Calculated properties

HfF4 (amorphous), ligand transfer F* + HCOOH → HCOO* + HF, which hands HCOO to a top Hf atom (originally bonded to 6 F), lateral cell area of 1.39 nm² by r²SCAN+rVV10 (remark: one site of one small amorphous model) => bond distance of the new O–Hf bond in the final state 2.10 Å